Relaxed structures from a DFT study of these cases:
- triethylaluminium adsorbed on a full inhibitor layer of butanethiol (bound by BuSH → C4H9S* + ½ H2; 5.7 per nm²) on bare Ru(0001)
- the reaction [C4H9S]* + AlEt3 → Et* + [C4H9S]AlEt2 (AlEt3 = triethylaluminium) at a full inhibitor layer of butanethiol (bound by BuSH → C4H9S* + ½ H2; 5.7 per nm²) on bare Ru(0001)
- the reaction AlEt3 → AlEt2* + Et* (AlEt3 = triethylaluminium) at a full inhibitor layer of butanethiol (bound by BuSH → C4H9S* + ½ H2; 5.7 per nm²) on bare Ru(0001)
- triethylaluminium adsorbed on a full inhibitor layer of butanethiol (bound by BuSH → C4H9S* + ½ H2; 5.7 per nm²), less one molecule per cell, on bare Ru(0001)
- the reaction AlEt3 → AlEt2* + Et* (AlEt3 = triethylaluminium) at a full inhibitor layer of butanethiol (bound by BuSH → C4H9S* + ½ H2; 5.7 per nm²), less one molecule per cell, on bare Ru(0001)
- the reaction [C4H9S]* + AlEt3 → Et* + [C4H9S]AlEt2 (AlEt3 = triethylaluminium) at a full inhibitor layer of butanethiol (bound by BuSH → C4H9S* + ½ H2; 5.7 per nm²), less one molecule per cell, on bare Ru(0001)

They can include metastable forms and reference structures, such as a clean host or a free molecule. Learned potentials proposed many of the starting structures, and made any amorphous part.

A slab (AlC38H87Ru100S8), relaxed in r2SCAN+rVV10 with the first 50 atoms held:
234
Lattice="13.485 0 0 -6.7425 11.6784 0 0 0 30" pbc="T T F"
Ru 0 1.557 6
Ru 2.697 1.557 6
Ru 5.394 1.557 6
Ru 8.091 1.557 6
Ru 10.788 1.557 6
Ru -1.349 3.893 6
Ru 1.348 3.893 6
Ru 4.045 3.893 6
Ru 6.742 3.893 6
Ru 9.439 3.893 6
Ru -2.697 6.229 6
Ru 0 6.229 6
Ru 2.697 6.229 6
Ru 5.394 6.229 6
Ru 8.091 6.229 6
Ru -4.046 8.564 6
Ru -1.349 8.564 6
Ru 1.348 8.564 6
Ru 4.045 8.564 6
Ru 6.742 8.564 6
Ru -5.394 10.9 6
Ru -2.697 10.9 6
Ru 0 10.9 6
Ru 2.697 10.9 6
Ru 5.394 10.9 6
Ru 1.348 0.779 8.126
Ru 4.045 0.779 8.126
Ru 6.742 0.779 8.126
Ru 9.439 0.779 8.126
Ru 12.136 0.779 8.126
Ru 0 3.114 8.126
Ru 2.697 3.114 8.126
Ru 5.394 3.114 8.126
Ru 8.091 3.114 8.126
Ru 10.788 3.114 8.126
Ru -1.349 5.45 8.126
Ru 1.348 5.45 8.126
Ru 4.045 5.45 8.126
Ru 6.742 5.45 8.126
Ru 9.439 5.45 8.126
Ru -2.697 7.786 8.126
Ru 0 7.786 8.126
Ru 2.697 7.786 8.126
Ru 5.394 7.786 8.126
Ru 8.091 7.786 8.126
Ru -4.046 10.121 8.126
Ru -1.349 10.121 8.126
Ru 1.348 10.121 8.126
Ru 4.045 10.121 8.126
Ru 6.742 10.121 8.126
Ru 5.387 1.557 10.239
Ru 10.793 1.559 10.23
Ru -1.363 3.889 10.246
Ru 6.737 3.898 10.247
Ru 9.443 3.895 10.25
Ru -2.704 6.241 10.223
Ru -0.004 6.226 10.233
Ru 5.403 6.235 10.244
Ru 8.093 6.23 10.248
Ru -4.047 8.574 10.233
Ru -1.352 8.555 10.248
Ru 4.052 8.562 10.231
Ru 0.004 10.908 10.248
Ru 2.705 10.908 10.239
Ru 5.399 10.897 10.246
Ru 0.012 1.549 10.253
Ru 2.685 1.565 10.263
Ru 8.093 1.552 10.255
Ru 1.361 3.886 10.257
Ru 4.04 3.888 10.256
Ru 2.697 6.231 10.263
Ru 1.355 8.557 10.254
Ru 6.741 8.564 10.258
Ru -5.385 10.907 10.265
Ru -2.707 10.9 10.258
Ru 9.428 0.745 12.325
Ru 12.184 0.746 12.332
Ru 1.345 0.778 12.313
Ru 4.018 0.77 12.326
Ru 6.78 0.776 12.321
Ru 0 3.12 12.326
Ru 5.41 3.111 12.317
Ru 10.794 3.1 12.317
Ru 8.083 3.157 12.31
Ru 4.048 5.421 12.319
Ru 9.426 5.425 12.323
Ru -1.344 5.451 12.285
Ru 1.322 5.473 12.31
Ru 6.744 5.469 12.28
Ru -2.695 7.758 12.313
Ru 0.01 7.789 12.326
Ru 2.698 7.769 12.327
Ru 5.436 7.759 12.344
Ru 8.075 7.775 12.327
Ru -1.34 10.124 12.305
Ru 1.323 10.124 12.309
Ru 4.052 10.116 12.305
Ru 6.75 10.167 12.293
Ru 2.695 3.142 12.37
Ru -4.058 10.169 12.356
S 5.381 1.51 14.017
S 10.836 1.516 14.015
S -4.04 8.536 14.01
S 4.072 8.578 14.009
S -0.175 4.656 14.095
S 0.04 9.312 14.064
S 3.589 4.307 14.312
S 8.691 4.331 14.275
H 7.417 6.23 15.107
H 2.362 6.225 15.18
H 6.489 4.73 15.261
H -2.213 4.679 15.368
C 7.477 5.178 15.4
H 6.125 9.932 15.384
C 2.65 5.253 15.59
H 1.533 1.483 15.716
H 3.785 1.821 15.716
C -1.166 4.806 15.656
C 4.792 1.401 15.755
C 11.415 1.366 15.756
H 12.37 1.895 15.759
H 1.744 4.68 15.79
H -1.386 6.934 15.83
C -4.172 8.252 15.825
C 4.256 8.977 15.799
C 0.605 9.353 15.817
H 1.815 11.129 15.795
H 0.104 11.421 15.84
H 11.619 0.303 15.897
H 1.475 8.693 15.862
H 4.715 0.329 15.964
H -3.707 7.277 15.997
H 8.243 8.168 16.018
H 6.262 8.309 16.035
H 3.625 9.854 15.961
C 5.707 9.248 16.136
H -0.861 3.963 16.278
H 0.177 6.335 16.346
C 0.884 10.779 16.257
C -0.895 6.116 16.372
H 3.846 8.132 16.357
H -0.202 8.906 16.402
H -3.989 10.311 16.375
H 10.125 2.92 16.487
H 5.617 3.205 16.542
H -2.484 9.414 16.49
H 6.71 1.837 16.645
H 4.387 5.967 16.651
C -3.564 9.347 16.675
H 0.451 0.643 16.817
C 1.359 1.249 16.774
H 9.529 1.302 16.781
C 10.438 1.913 16.777
C 5.66 2.133 16.755
C 8.002 5.01 16.821
H 9.071 5.265 16.836
C 3.487 5.371 16.849
H 2.177 0.605 17.103
H 7.942 3.955 17.109
H 3.844 4.375 17.138
H 0.65 3.262 17.161
H 7.299 6.911 17.497
C 5.893 9.846 17.53
H 6.948 10.112 17.649
H 5.348 10.795 17.579
C 1.262 2.498 17.656
H 2.245 2.984 17.726
C 7.277 5.873 17.843
C -1.355 6.051 17.828
H 2.472 7.02 17.796
C 0.914 10.942 17.776
H 6.22 5.591 17.878
H -2.448 5.963 17.871
H 7.665 0.332 18.016
C 2.695 5.967 18.01
H 1.724 5.463 18.066
H 3.039 10.686 18.108
C 5.179 1.859 18.178
C 11.032 1.943 18.188
H 4.108 2.084 18.242
H 11.848 2.688 18.196
H -1.227 8.18 18.235
C -3.839 9.085 18.156
H -0.022 10.549 18.19
H -0.964 5.129 18.275
H -4.92 9.013 18.313
H 2.113 9.193 18.257
H 5.271 0.788 18.385
H 11.48 0.97 18.427
H -3.437 8.104 18.428
C 2.092 10.266 18.461
H 4.402 8.671 18.592
C -0.887 7.235 18.663
H 0.204 7.27 18.71
H 6.04 8.04 18.724
C 5.451 8.957 18.683
H -3.677 11.134 18.844
H 9.543 3.279 19.013
H -2.176 10.217 18.97
H 5.799 3.731 19.068
C -3.262 10.15 19.076
C 9.993 2.309 19.238
H 7.006 2.452 19.184
C 5.933 2.659 19.228
C 7.887 5.796 19.237
H 8.938 6.098 19.218
H 9.196 1.563 19.254
H 4.403 6.284 19.317
C 3.405 5.839 19.351
Al 0.519 2.306 19.465
H 2.055 10.395 19.545
H -6.449 11.449 19.473
H 3.524 4.786 19.62
H 7.842 4.779 19.633
H 5.569 9.471 19.64
H -1.266 7.18 19.687
H 7.368 6.448 19.943
H 0.646 4.798 19.987
H -3.482 9.934 20.124
H 5.591 2.427 20.24
H 10.42 2.362 20.24
H 2.848 6.326 20.154
C 0.335 0.522 20.27
H -1.821 4.469 20.405
C 0.294 3.932 20.56
H 1.304 0.337 20.762
H 11.709 0.371 20.819
C -1.075 4.255 21.174
C 12.695 0.28 21.283
H 1.028 3.825 21.374
H 6.001 10.961 21.732
H -1.463 3.422 21.767
H -1.035 5.127 21.833
H 12.726 1.001 22.104

A slab (C32H72Ru100S8), relaxed in r2SCAN+rVV10 with the first 50 atoms held:
212
Lattice="13.485 0 0 -6.7425 11.6784 0 0 0 27.5" pbc="T T F"
Ru 0 1.557 6
Ru 2.697 1.557 6
Ru 5.394 1.557 6
Ru 8.091 1.557 6
Ru 10.788 1.557 6
Ru -1.349 3.893 6
Ru 1.348 3.893 6
Ru 4.045 3.893 6
Ru 6.742 3.893 6
Ru 9.439 3.893 6
Ru -2.697 6.229 6
Ru 0 6.229 6
Ru 2.697 6.229 6
Ru 5.394 6.229 6
Ru 8.091 6.229 6
Ru -4.046 8.564 6
Ru -1.349 8.564 6
Ru 1.348 8.564 6
Ru 4.045 8.564 6
Ru 6.742 8.564 6
Ru -5.394 10.9 6
Ru -2.697 10.9 6
Ru 0 10.9 6
Ru 2.697 10.9 6
Ru 5.394 10.9 6
Ru 1.348 0.779 8.126
Ru 4.045 0.779 8.126
Ru 6.742 0.779 8.126
Ru 9.439 0.779 8.126
Ru 12.136 0.779 8.126
Ru 0 3.114 8.126
Ru 2.697 3.114 8.126
Ru 5.394 3.114 8.126
Ru 8.091 3.114 8.126
Ru 10.788 3.114 8.126
Ru -1.349 5.45 8.126
Ru 1.348 5.45 8.126
Ru 4.045 5.45 8.126
Ru 6.742 5.45 8.126
Ru 9.439 5.45 8.126
Ru -2.697 7.786 8.126
Ru 0 7.786 8.126
Ru 2.697 7.786 8.126
Ru 5.394 7.786 8.126
Ru 8.091 7.786 8.126
Ru -4.046 10.121 8.126
Ru -1.349 10.121 8.126
Ru 1.348 10.121 8.126
Ru 4.045 10.121 8.126
Ru 6.742 10.121 8.126
Ru 8.092 1.547 10.227
Ru 5.387 1.555 10.239
Ru 10.795 1.558 10.234
Ru 6.732 3.902 10.242
Ru -2.695 6.235 10.244
Ru -0.007 6.221 10.239
Ru 5.398 6.237 10.225
Ru 8.083 6.238 10.248
Ru -4.045 8.567 10.239
Ru -1.344 8.552 10.242
Ru 4.053 8.567 10.232
Ru 6.742 8.564 10.24
Ru 0.003 10.904 10.249
Ru 2.701 10.906 10.231
Ru 0.012 1.549 10.259
Ru 2.681 1.561 10.263
Ru -1.353 3.884 10.265
Ru 1.356 3.887 10.258
Ru 4.043 3.891 10.253
Ru 9.455 3.885 10.251
Ru 2.694 6.231 10.27
Ru 1.357 8.557 10.256
Ru -5.386 10.906 10.269
Ru -2.704 10.895 10.268
Ru 5.403 10.906 10.259
Ru 1.341 0.78 12.314
Ru 4.023 0.767 12.321
Ru 6.785 0.768 12.308
Ru 9.441 0.767 12.291
Ru 0.011 3.133 12.339
Ru 5.398 3.09 12.315
Ru 8.082 3.128 12.284
Ru 10.788 3.103 12.333
Ru -1.344 5.441 12.321
Ru 4.058 5.424 12.304
Ru 9.45 5.44 12.303
Ru 1.346 5.473 12.303
Ru 6.767 5.452 12.315
Ru -2.694 7.771 12.311
Ru 0.013 7.809 12.321
Ru 2.705 7.769 12.329
Ru 5.433 7.774 12.317
Ru 8.091 7.808 12.325
Ru -1.348 10.111 12.305
Ru 1.337 10.12 12.313
Ru 4.054 10.122 12.3
Ru -4.058 10.157 12.344
Ru 6.758 10.155 12.29
Ru 12.177 0.746 12.36
Ru 2.69 3.146 12.36
S 5.398 1.463 14.02
S 4.144 8.611 14.026
S 10.742 1.419 14.076
S 8.03 4.604 14.072
S -4.019 8.422 14.086
S 0.087 9.29 14.101
S -0.24 4.592 14.162
S 3.617 4.332 14.304
H 3.143 6.438 15.339
H 3.349 11.198 15.349
H 3.196 0.131 15.41
H 9.397 6.46 15.392
H 2.932 1.855 15.508
H 1.756 5.365 15.489
H 6.527 7.832 15.496
C 10.077 0.583 15.6
H -1.382 3.097 15.632
H 6.226 4.213 15.562
C 2.841 5.417 15.584
H 1.76 8.562 15.626
H 9.032 0.899 15.662
C -1.155 4.159 15.723
C 7.25 4.557 15.739
H -2.093 4.722 15.701
C -4.097 7.513 15.688
H 5.184 9.887 15.738
C 4.965 1.274 15.81
C 0.689 8.73 15.76
C 4.719 8.899 15.763
H 0.212 7.765 15.948
C 3.478 1.028 15.974
H 7.215 5.598 16.07
H 5.213 6.843 16.083
H 8.417 7.749 16.124
H 5.572 0.439 16.17
H -2.022 7.527 16.213
C 5.686 7.822 16.2
H 5.284 2.198 16.303
H 7.954 2.644 16.404
H 3.826 8.937 16.395
H 0.798 10.718 16.558
H 11.933 0.788 16.665
C 8.008 3.691 16.722
H 9.071 3.964 16.712
C -2.98 7.824 16.656
H 0.681 4.012 16.809
H -2.925 8.904 16.844
C 0.376 9.745 16.84
H 1.086 0.154 16.893
C 10.859 0.917 16.852
C -0.311 4.456 16.946
H -0.71 9.881 16.898
H 4.423 4.91 16.95
C 3.33 5.005 16.962
H -0.151 5.538 17.033
H 10.707 1.973 17.097
H 1.136 1.874 17.244
H 2.947 4.008 17.214
H 7.718 9.46 17.197
C 3.052 0.885 17.432
C 1.532 0.902 17.552
C 6.165 8.002 17.641
H -3.338 6.008 17.745
H 3.26 7.005 17.735
H 6.218 10.174 17.766
H 3.902 10.687 17.818
H -3.286 11.632 17.847
H 6.83 7.166 17.892
C 6.887 9.32 17.893
C 10.438 0.06 18.041
H 3.48 1.698 18.033
C 2.932 6.005 18.042
C -3.218 7.076 17.967
H -1.067 2.833 18.12
H 6.399 3.543 18.149
C 7.454 3.843 18.136
H 1.841 6.057 18.111
H 9.353 0.132 18.167
C -0.911 3.908 18.237
C 0.908 9.332 18.209
H 2.003 9.309 18.184
H 5.311 7.917 18.322
H -1.901 4.347 18.405
H 7.473 4.904 18.413
H -4.173 7.406 18.394
H 0.591 8.308 18.429
H 1.197 0.706 18.574
H -1.153 6.913 18.582
H 8.218 1.971 18.915
H 7.286 9.368 18.908
C -2.104 7.269 18.983
H 0.728 11.297 19.118
H 12.221 0.389 19.231
C 8.238 3.036 19.16
H 9.285 3.349 19.179
H -1.981 8.324 19.237
C 11.135 0.457 19.335
H 0.959 3.678 19.299
C 0.43 10.263 19.314
C -0.018 4.147 19.447
H 4.619 5.648 19.352
C 3.527 5.663 19.401
H -0.66 10.253 19.386
H 10.894 1.487 19.61
H 0.149 5.212 19.622
H 3.2 4.674 19.734
H -2.3 6.721 19.907
H 7.832 3.157 20.166
H 3.235 6.385 20.166
H 4.095 11.489 20.164
H 0.833 9.98 20.288
H -0.456 3.725 20.355

A slab (AlC38H87Ru100S8), relaxed in r2SCAN+rVV10 with the first 50 atoms held:
234
Lattice="13.485 0 0 -6.7425 11.6784 0 0 0 30" pbc="T T F"
Ru 0 1.557 6
Ru 2.697 1.557 6
Ru 5.394 1.557 6
Ru 8.091 1.557 6
Ru 10.788 1.557 6
Ru -1.349 3.893 6
Ru 1.348 3.893 6
Ru 4.045 3.893 6
Ru 6.742 3.893 6
Ru 9.439 3.893 6
Ru -2.697 6.229 6
Ru 0 6.229 6
Ru 2.697 6.229 6
Ru 5.394 6.229 6
Ru 8.091 6.229 6
Ru -4.046 8.564 6
Ru -1.349 8.564 6
Ru 1.348 8.564 6
Ru 4.045 8.564 6
Ru 6.742 8.564 6
Ru -5.394 10.9 6
Ru -2.697 10.9 6
Ru 0 10.9 6
Ru 2.697 10.9 6
Ru 5.394 10.9 6
Ru 1.348 0.779 8.126
Ru 4.045 0.779 8.126
Ru 6.742 0.779 8.126
Ru 9.439 0.779 8.126
Ru 12.136 0.779 8.126
Ru 0 3.114 8.126
Ru 2.697 3.114 8.126
Ru 5.394 3.114 8.126
Ru 8.091 3.114 8.126
Ru 10.788 3.114 8.126
Ru -1.349 5.45 8.126
Ru 1.348 5.45 8.126
Ru 4.045 5.45 8.126
Ru 6.742 5.45 8.126
Ru 9.439 5.45 8.126
Ru -2.697 7.786 8.126
Ru 0 7.786 8.126
Ru 2.697 7.786 8.126
Ru 5.394 7.786 8.126
Ru 8.091 7.786 8.126
Ru -4.046 10.121 8.126
Ru -1.349 10.121 8.126
Ru 1.348 10.121 8.126
Ru 4.045 10.121 8.126
Ru 6.742 10.121 8.126
Ru 8.088 1.549 10.216
Ru 10.785 1.555 10.207
Ru 4.04 3.879 10.239
Ru 6.738 3.89 10.241
Ru 9.448 3.888 10.248
Ru -2.688 6.228 10.234
Ru -0.003 6.217 10.227
Ru 2.684 6.241 10.245
Ru 5.406 6.242 10.224
Ru 8.094 6.237 10.241
Ru -4.042 8.571 10.233
Ru -1.337 8.557 10.236
Ru 1.355 8.559 10.246
Ru 4.053 8.565 10.228
Ru 6.738 8.567 10.237
Ru 2.703 10.899 10.239
Ru -0.006 1.537 10.273
Ru 2.699 1.539 10.313
Ru 5.39 1.55 10.255
Ru -1.352 3.875 10.262
Ru 1.363 3.875 10.258
Ru -5.37 10.903 10.276
Ru -2.699 10.902 10.292
Ru 0.008 10.913 10.254
Ru 5.391 10.931 10.278
Ru 4.055 5.454 12.244
Ru 6.757 0.801 12.322
Ru 9.411 0.765 12.269
Ru 5.393 3.133 12.311
Ru 10.787 3.122 12.32
Ru 0.009 3.166 12.317
Ru 8.079 3.152 12.278
Ru -1.328 5.442 12.319
Ru 9.473 5.406 12.301
Ru 1.354 5.469 12.3
Ru 6.759 5.45 12.306
Ru -2.665 7.743 12.286
Ru 0.016 7.802 12.294
Ru 2.716 7.773 12.32
Ru 5.427 7.771 12.307
Ru 8.081 7.785 12.289
Ru -1.326 10.102 12.299
Ru 1.342 10.103 12.325
Ru 4.042 10.115 12.311
Ru 6.752 10.113 12.273
Ru 4.077 0.738 12.449
Ru 1.325 0.766 12.391
Ru 2.714 3.141 12.355
Ru -4.031 10.099 12.356
Ru 12.181 0.747 12.549
S -4.021 8.328 14.004
S 4.126 8.548 14.037
S 10.543 1.502 14.058
S 3.979 4.156 14.097
S 8.065 4.671 14.105
H 1.037 0.786 14.182
S -0.137 4.644 14.151
S 0.171 9.171 14.154
C -0.119 0.602 14.273
S 5.58 1.184 14.312
H 6.864 10.121 14.491
Al 2.985 0.801 14.792
H -0.325 1.47 14.904
C 6.479 10.997 15.051
H 1.777 7.77 15.234
H 1.601 2.894 15.35
H 5.431 10.797 15.252
H 3.728 6.148 15.351
H -4.58 10.282 15.44
H 3.47 11.263 15.432
H 8.292 2.724 15.492
H -2.879 10.219 15.543
C 10.069 0.648 15.644
C 7.792 3.681 15.649
H -2.051 4.454 15.592
C 3.581 5.112 15.64
H 8.844 6.698 15.576
C 0.834 8.189 15.591
H 7.158 0.012 15.656
H 8.992 0.816 15.717
H 6.714 3.507 15.662
C -1.006 4.166 15.731
H 5.969 6.942 15.654
H 0.126 7.366 15.706
C -4.164 7.671 15.714
H 6.605 8.556 15.726
H -1.138 10.876 15.737
C 6.087 0.169 15.785
H -0.953 3.078 15.768
H 2.515 4.946 15.803
C 4.474 8.457 15.868
C -3.734 10.807 15.886
C 2.23 2.238 15.962
H -2.206 6.842 15.958
H 7.029 11.007 16
H 3.087 2.849 16.237
C 5.851 7.903 16.168
H 8.633 8.339 16.233
H 3.692 7.822 16.282
H 4.329 9.464 16.263
H -2.329 8.529 16.416
C -2.852 7.569 16.461
H 1.591 9.885 16.681
H 11.866 0.998 16.779
H 4.67 3.641 16.795
H 9.379 4.533 16.807
C 4.42 4.706 16.845
H 5.377 5.235 16.829
C 10.784 1.127 16.887
C 8.295 4.388 16.89
H 0.702 4.594 16.949
H 7.853 5.388 16.95
C 0.968 9 16.863
H 10.607 2.2 17.021
C -0.378 4.77 16.971
H -0.513 5.854 16.975
C 5.762 0.913 17.068
H 4.692 1.149 17.097
H 0.696 1.151 17.111
H 6.285 1.871 17.075
H -0.019 9.374 17.148
C 1.515 1.863 17.26
C -3.881 10.708 17.404
C 6.113 7.751 17.669
H -4.889 10.971 17.725
H 1.085 2.735 17.756
H 7.098 7.287 17.794
H 2.601 7.976 17.827
H -3.701 9.691 17.765
C -3.099 7.184 17.926
H 3.692 10.972 17.948
H 2.197 1.41 17.979
H -3.214 6.102 18.005
C 1.55 8.197 18.026
H 6.71 9.815 17.995
H -3.206 11.358 17.961
C 10.307 0.368 18.122
H 8.364 2.607 18.108
H 2.742 4.41 18.134
H 5.392 7.05 18.098
H 1.053 7.222 18.086
H 9.23 0.524 18.245
H -0.968 3.082 18.162
H 6.876 3.522 18.236
C 7.963 3.626 18.169
C -0.967 4.172 18.249
C 3.681 4.972 18.154
H 3.397 6.028 18.21
C 6.143 0.116 18.311
H -2.018 4.467 18.333
H -4.057 7.605 18.252
H -1.108 10.826 18.283
H 0.471 11.569 18.283
H -1.023 7.347 18.523
C 6.071 9.056 18.454
H 5.058 9.461 18.507
C -2.007 7.667 18.866
H -1.997 8.759 18.912
H 12.117 0.628 19.286
H 1.97 9.874 19.337
C 11.039 0.779 19.391
H 4.722 3.517 19.37
C 8.474 4.309 19.431
H 9.565 4.352 19.45
C 4.481 4.582 19.388
H 5.424 5.133 19.445
C 1.445 8.916 19.365
H 0.813 4.182 19.485
C -0.209 4.568 19.51
H 8.104 5.335 19.498
H 6.414 8.909 19.48
C 5.799 0.826 19.612
H 10.872 1.836 19.612
H -0.15 5.652 19.623
H 0.403 9.12 19.625
H 4.729 1.044 19.667
H 6.336 1.773 19.702
H -2.149 7.289 19.881
H 1.882 8.32 20.168
H 10.702 0.199 20.252
H 8.148 3.777 20.327
H 3.923 4.782 20.304
H -0.692 4.166 20.403
H 6.058 0.213 20.479

A slab (AlC38H87Ru100S8), relaxed in r2SCAN+rVV10 with the first 50 atoms held:
234
Lattice="13.485 0 0 -6.7425 11.6784 0 0 0 30" pbc="T T F"
Ru 0 1.557 6
Ru 2.697 1.557 6
Ru 5.394 1.557 6
Ru 8.091 1.557 6
Ru 10.788 1.557 6
Ru -1.349 3.893 6
Ru 1.348 3.893 6
Ru 4.045 3.893 6
Ru 6.742 3.893 6
Ru 9.439 3.893 6
Ru -2.697 6.229 6
Ru 0 6.229 6
Ru 2.697 6.229 6
Ru 5.394 6.229 6
Ru 8.091 6.229 6
Ru -4.046 8.564 6
Ru -1.349 8.564 6
Ru 1.348 8.564 6
Ru 4.045 8.564 6
Ru 6.742 8.564 6
Ru -5.394 10.9 6
Ru -2.697 10.9 6
Ru 0 10.9 6
Ru 2.697 10.9 6
Ru 5.394 10.9 6
Ru 1.348 0.779 8.126
Ru 4.045 0.779 8.126
Ru 6.742 0.779 8.126
Ru 9.439 0.779 8.126
Ru 12.136 0.779 8.126
Ru 0 3.114 8.126
Ru 2.697 3.114 8.126
Ru 5.394 3.114 8.126
Ru 8.091 3.114 8.126
Ru 10.788 3.114 8.126
Ru -1.349 5.45 8.126
Ru 1.348 5.45 8.126
Ru 4.045 5.45 8.126
Ru 6.742 5.45 8.126
Ru 9.439 5.45 8.126
Ru -2.697 7.786 8.126
Ru 0 7.786 8.126
Ru 2.697 7.786 8.126
Ru 5.394 7.786 8.126
Ru 8.091 7.786 8.126
Ru -4.046 10.121 8.126
Ru -1.349 10.121 8.126
Ru 1.348 10.121 8.126
Ru 4.045 10.121 8.126
Ru 6.742 10.121 8.126
Ru 5.395 1.555 10.222
Ru 8.09 1.552 10.213
Ru 10.785 1.557 10.207
Ru 6.732 3.906 10.24
Ru 9.458 3.892 10.247
Ru -2.693 6.237 10.239
Ru -0.003 6.221 10.228
Ru 5.399 6.239 10.238
Ru 8.084 6.232 10.236
Ru 1.356 8.549 10.242
Ru -4.042 8.577 10.226
Ru 4.05 8.566 10.231
Ru 0.006 10.897 10.229
Ru 2.715 10.898 10.242
Ru -0.007 1.542 10.265
Ru 2.698 1.552 10.291
Ru -1.355 3.876 10.258
Ru 1.363 3.881 10.254
Ru 4.042 3.893 10.253
Ru 2.693 6.23 10.255
Ru -1.357 8.561 10.256
Ru 6.743 8.565 10.26
Ru -5.362 10.896 10.279
Ru -2.709 10.908 10.284
Ru 5.389 10.925 10.279
Ru 1.317 0.79 12.336
Ru 6.763 0.783 12.266
Ru 9.403 0.763 12.269
Ru 5.412 3.091 12.312
Ru 8.077 3.129 12.282
Ru 10.795 3.126 12.319
Ru -0.006 3.157 12.315
Ru -1.326 5.45 12.296
Ru 4.05 5.437 12.309
Ru 6.791 5.449 12.31
Ru 9.454 5.442 12.296
Ru 1.337 5.483 12.306
Ru -2.674 7.75 12.327
Ru 0.013 7.818 12.302
Ru 2.718 7.772 12.323
Ru 5.428 7.757 12.325
Ru 8.088 7.781 12.299
Ru -1.328 10.097 12.313
Ru 1.361 10.108 12.302
Ru 4.042 10.105 12.323
Ru 6.754 10.122 12.285
Ru 4.054 0.774 12.37
Ru 2.72 3.15 12.354
Ru 12.189 0.744 12.526
Ru -4.029 10.154 12.483
S 10.563 1.499 14.039
S -4.107 8.443 14.046
H 1.061 0.864 14.148
S 5.597 1.551 14.108
S -0.163 4.633 14.138
S 8.088 4.635 14.098
S 4.066 8.525 14.05
S 0.054 9.333 14.103
C -0.055 0.559 14.221
S 3.675 4.248 14.257
H 6.843 10.003 14.369
Al 3.239 0.084 14.732
H -0.345 1.381 14.882
C 6.649 10.922 14.966
H 7.629 1.864 15.246
H 7.084 0.183 15.404
H 1.979 2.29 15.369
H -2.056 3.899 15.419
H 0.858 7.484 15.4
H 5.672 10.767 15.416
C 6.781 1.229 15.518
H -1.827 5.65 15.524
H 2.413 5.928 15.492
H 3.946 11.313 15.477
H 6.268 4.297 15.594
C -1.318 4.686 15.597
H -0.873 7.759 15.634
C 0.106 8.247 15.614
C 10.292 0.633 15.658
C 7.205 4.849 15.712
C 2.746 4.913 15.711
H 7.809 7.89 15.749
H -2.413 9.601 15.664
H 9.21 0.541 15.755
H 1.864 4.283 15.81
H 6.959 5.913 15.771
C -4.694 8.364 15.814
H -6.085 10.891 15.765
H -1.438 10.984 15.849
C 3.728 8.512 15.877
C 2.408 1.475 15.957
H 3.013 7.704 16.037
C -2.458 10.631 16.015
H -4.83 9.404 16.107
H 3.215 9.458 16.06
H 3.35 1.89 16.35
H -3.616 6.632 16.497
H 11.918 1.669 16.624
H 5.456 7.429 16.571
H 5.63 9.171 16.665
H 0.44 1.118 16.831
H 8.296 3.337 16.776
C -3.792 7.664 16.812
H -2.817 8.154 16.844
C 4.917 8.354 16.805
H 1.35 9.526 16.813
C 10.913 1.308 16.861
C 6.225 1.523 16.892
H -0.062 3.567 16.941
H 4.157 3.841 16.902
C 8.03 4.392 16.899
C -0.583 4.531 16.91
C 3.628 4.799 16.946
H 8.979 4.936 16.919
H 4.404 5.573 16.933
C 0.384 9.016 16.887
H 5.255 1.046 17.006
H 6.048 2.594 16.993
H 0.189 5.304 16.985
H -0.369 9.793 17.008
C 1.484 1.176 17.145
H 10.324 2.194 17.122
C -2.773 10.689 17.508
H 1.706 0.235 17.652
H -3.715 10.198 17.752
H 4.88 11.187 17.781
H 0.648 11.649 17.806
H 3.871 0.034 17.875
H 1.531 1.96 17.914
C 7.152 1.022 18
H 8.106 1.559 17.957
H -2.086 5.591 17.993
H 1.147 7.341 17.994
C 10.99 0.361 18.055
H 11.217 3.856 18.072
C -1.525 4.658 18.101
C 0.377 8.111 18.113
H -2.004 10.208 18.129
H 2.064 4.088 18.227
C 7.302 4.591 18.227
H -0.581 7.578 18.161
C -4.445 7.72 18.201
H 6.423 3.946 18.272
C 2.849 4.849 18.256
H 6.904 5.61 18.271
H 2.33 5.809 18.349
H 8.297 6.927 18.276
C 4.43 8.338 18.255
H 8.474 8.654 18.281
H 3.25 11.631 18.26
H 3.821 7.444 18.419
H 3.759 9.191 18.407
H 12.554 1.413 19.115
H 6.153 9.303 19.149
H 6.227 7.543 19.181
C 11.548 1.03 19.303
C 5.554 8.398 19.279
H -2.765 8.467 19.349
C 6.546 1.148 19.392
H 8.585 3.306 19.413
H 4.207 3.638 19.427
C 8.198 4.328 19.43
C -0.797 4.644 19.438
H 9.057 5.003 19.435
H -2.914 6.714 19.392
C -3.482 7.644 19.38
C 0.607 8.878 19.408
H 1.56 9.413 19.382
H 5.63 0.558 19.469
C 3.734 4.623 19.474
H 4.532 5.37 19.531
H -0.1 5.482 19.513
H 10.924 1.872 19.612
H 6.293 2.184 19.628
H -0.22 3.723 19.559
H -0.181 9.619 19.569
H 11.606 0.331 20.14
H 7.238 0.794 20.16
H -1.496 4.71 20.276
H -4.025 7.708 20.326
H 0.621 8.212 20.273
H 5.161 8.398 20.298
H 7.659 4.462 20.37
H 3.161 4.674 20.402
